Simulation summary

## GaSb(100) with a TiN(100) overlayer
r2SCAN+rVV10 with HSE06 band edges results
remark: this method failed a lab check: a barrier's change between two metals on one substrate
n-SBH: 0.644 eV
p-SBH: -0.0295 eV